crystal  case  functional  remark  Fermi level, counted upwards from the conduction band minimum, at which the ion takes two electrons and parts into a neutral O vacancy and a distant ion (charge +1) [eV]
Cl on O's site in amorphous InGaZnO4  at an O site originally bonded to Ga at 1.83 Å, Ga at 1.85 Å, Zn at 1.96 Å  HSE06 (relaxed in HSE06)  a learned potential made the glass; not checked against measurements; one site in one model  0.51